{"formula": "(OH + H)/Si(100)-(2×1) at one pair per dimer with all OH along the same edge of the row", "case": "reaction O-H* + AlCl3 → O-AlCl2* + HCl (first ligand exchange), simulation box cross-sectional area: 1.18 nm2", "xc": "transition-state theory on RPBE//r²SCAN+rVV10", "remark": "r2SCAN+rVV10 missed its lab check on barriers", "base-10 log of the elementary-step rate constant, in s⁻¹, from the adsorbed initial state at 100 °C": 3.3, "base-10 log of the elementary-step rate constant, in s⁻¹, from the adsorbed initial state at 200 °C": 5.3, "base-10 log of the elementary-step rate constant, in s⁻¹, from the adsorbed initial state at 300 °C": 6.6, "base-10 log of the elementary-step rate constant, in s⁻¹, from the adsorbed initial state at 400 °C": 7.5}
{"formula": "amorphous SiO2 with 4.1 OH per nm²", "case": "reaction O-H* + O-Hf(NEt2)3* → (O)2Hf(NEt2)2* + HNEt2 (later ligand exchange; following O-H* + Hf(NEt2)4 → O-Hf(NEt2)3* + HNEt2; the grafted Hf is bonded to one O of the surface), 1.45 nm² cell", "xc": "transition-state theory on RPBE//r²SCAN+rVV10", "remark": "r2SCAN+rVV10 missed its lab check on barriers; may be largely strain; one patch of a glass that a learned potential made", "log10(k/s⁻¹) at 100 °C": 4.6, "log10(k/s⁻¹) at 200 °C": 6.3, "log10(k/s⁻¹) at 300 °C": 7.3, "log10(k/s⁻¹) at 400 °C": 8.1}
{"formula": "H-terminated Si(110) except at the reaction site", "case": "reaction AsH3(g) → AsH2* + H* (dissociative adsorption) at two bonded surface atoms (bare Ge and bare Ge), slab model with a 1.25 nm² lateral cell", "xc": "transition-state theory on rev-vdW-DF2//r²SCAN+rVV10", "remark": "r2SCAN+rVV10 missed its lab check on barriers", "log10[k(800 °C)/s⁻¹], starting from the adsorbed state": 9.9, "log10[k(1000 °C)/s⁻¹], starting from the adsorbed state": 10.4}
{"formula": "GaF3(01-12) at its fivefold site", "case": "ligand transfer F* + AlCl(CH3)2 → CH3* + AlFCl(CH3), which hands CH3 to a top Ga atom (originally bonded to 5 F), periodic surface cell, 2.01 nm² in area", "xc": "transition-state theory on HSE06-D3(BJ)//r²SCAN+rVV10", "remark": "r2SCAN+rVV10 missed its lab check on barriers; the products lie above the transition state", "log10 of the kinetic constant in s⁻¹ for the adsorbed molecule passing over the barrier at 150 °C": 6.1, "log10 of the kinetic constant in s⁻¹ for the adsorbed molecule passing over the barrier at 250 °C": 7.1, "log10 of the kinetic constant in s⁻¹ for the adsorbed molecule passing over the barrier at 350 °C": 7.8}
{"formula": "a-HfO2 surface, F surface density 6.7 nm⁻²", "case": "etch step *HfF5 + *O + HF(g) + H2O(g) → *HfF5-F + *O-H + H2O(g) (HF splitting its H-F bond over HfF5 and O, with H2O as the proton's relay), at a site where one Hf atom starts bonded to F at 1.89, F at 2.06, F at 2.09, F at 2.15, F at 2.16, O at 1.96 Å, 1.19 nm² cell", "xc": "transition-state theory on ωB97M-V//r²SCAN+rVV10", "remark": "not checked against measurements; a barrierless path may exist; a higher saddle may lie on the way; a lower path may exist; one patch of a glass that a learned potential made; one site of one small amorphous model; the products lie above the transition state; the saddle may be that of another motion; the surface is metastable, as it has a lower form", "log10 of the kinetic constant in s⁻¹ for the adsorbed molecule passing over the barrier at 25 °C": -0.2, "log10 of the kinetic constant in s⁻¹ for the adsorbed molecule passing over the barrier at 250 °C": 5.8, "log10 of the kinetic constant in s⁻¹ for the adsorbed molecule passing over the barrier at 600 °C": 8.9}
{"formula": "(0001) surface of β-Si3N4 covered by 6.0 NH2 and 6.0 NH per nm²", "case": "reaction Ru(chd)(CO)3 → Ru(chd)(CO)2* + CO (neutral ligand's displacement; chd = 1,3-cyclohexadiene), slab model with a 1.50 nm² lateral cell", "xc": "transition-state theory on HSE06-D3(BJ)//r²SCAN+rVV10", "remark": "not checked against measurements; a lower path may exist", "log10[k(100 °C)/s⁻¹], starting from the adsorbed state": -7.9, "log10[k(200 °C)/s⁻¹], starting from the adsorbed state": -3.4, "log10[k(300 °C)/s⁻¹], starting from the adsorbed state": -0.5, "log10[k(400 °C)/s⁻¹], starting from the adsorbed state": 1.6}
{"formula": "Ge(100)-(2×1) with each dimer carrying OH on one atom and H on the other, OH always on the same side of the row", "case": "reaction O-H* + WF6 → O-WF5* + HF (first ligand exchange), slab model with a 1.28 nm² lateral cell", "xc": "transition-state theory on rev-vdW-DF2//r²SCAN+rVV10", "remark": "r2SCAN+rVV10 missed its lab check on barriers", "log10[k(300 °C)/s⁻¹], starting from the adsorbed state": 7.5, "log10[k(400 °C)/s⁻¹], starting from the adsorbed state": 8.4}
{"formula": "GaN(10-10), with one F on each top Ga and one H on each top N", "case": "etch step *GaF + *N + HF(g) + H2O(g) → *GaF-F + *N-H + H2O(g) (HF splitting its H-F bond over GaF and N, with H2O as the proton's relay), periodic surface cell, 0.99 nm² in area", "xc": "transition-state theory on rev-vdW-DF2//r²SCAN+rVV10", "remark": "not checked against measurements", "log10 of the kinetic constant in s⁻¹ for the adsorbed molecule passing over the barrier at 25 °C": -27.7, "log10 of the kinetic constant in s⁻¹ for the adsorbed molecule passing over the barrier at 250 °C": -11.1, "log10 of the kinetic constant in s⁻¹ for the adsorbed molecule passing over the barrier at 600 °C": -2.3}
{"formula": "Si(001)-(2×1):H", "case": "reaction C (second layer) + Si (top layer) → C (top layer) + Si (second layer) (direct exchange between the top two layers; the two bonded atoms swap places directly, with no adatom or vacancy to help), slab model with a 2.36 nm² lateral cell", "xc": "transition-state theory on RPBE//r²SCAN+rVV10", "remark": "not checked against measurements; a spin crossing wasn't calculated; a structure isn't fully relaxed; its electronic state is in doubt", "log10(k/s⁻¹) at 400 °C": -7.5, "log10(k/s⁻¹) at 600 °C": -2.6, "log10(k/s⁻¹) at 800 °C": 0.4, "log10(k/s⁻¹) at 1000 °C": 2.5}